Simulation summary

AuInSn [P63mc], neutral Sn vacancy, 24-atom cell, from the pure elements; r²SCAN+SOC (remark: doubtful: it includes the strain energy of another functional's geometry); formation enthalpy: 0.78 eV
Pt$_{2}$Cu, thin film exposing the (0001) face, around 13 angstroms thick, outermost platinum swapped out for palladium; PBEsol+DMFT; largest long-lived d-shell local moment in the paramagnetic state: 0.046 Bohr magnetons; maximum equal-time d-shell moment: 0.591 Bohr magnetons; quasiparticle mass enhancement factor m*/m$_{b}$: 1.022